DFT results

* Th2P2SeS (space group P2_1/m), 2 + 2 superlattice: r2SCAN meta-GGA mean distance from S to its 5 nearest neighbours 2.986 Å, mean distance from Se to its 5 nearest neighbours 3.081 Å